DFT results

Calculations on an O atom in an interstitial site of the asymmetric 77° (9 -5 -4 -3)/(-3 8 -5 -7) GB in hcp Ru (site at rank 98 of 116 in descending stability according to a machine-learned interatomic potential, solute atoms per area 1.09 nm⁻²) with PBEsol + Landauer transport (remark: the same calculation in r2SCAN missed its lab check on pure metals' clean boundaries; may depend on the cell's size) yield an added area-specific resistance vs. the undoped boundary of 0.116 fΩ m², an ASR (area-specific resistance) of 0.822 fΩ m², a ⟨R⟩ for electrons impinging from the (9 -5 -4 -3) grain of 54.9 %, a ⟨R⟩ for electrons impinging from the (-3 8 -5 -7) grain of 58.2 % and a G/A (Landauer) of 0.6879 ×10¹⁵ S/m².